LaZnIn in No. 157, Ga substituting for Zn (next to 3 In and 6 La), sublattice concentration 1/9 | vdW-DF3-opt1 (remark: doubtful: it includes the strain energy of another functional's geometry) | substitutional energy: -0.50 eV
dihafnium silicide (Hf2Si) in No. 140, Ag substituting for Hf, sublattice concentration 1/16 | DFT-PBEsol | substitutional energy: 2.32 eV
SrMgAu5 in I-4m2, Pb substituting for Mg, 1 in 4 | OFR2 (remark: doubtful: it includes the strain energy of another functional's geometry) | substitutional energy: 1.28 eV
GeSi2 in Pmna, B substituting for Si (next to 4 Si), 1 in 16 | PET-OMat-S (machine-learned potential) | substitutional energy: 0.62 eV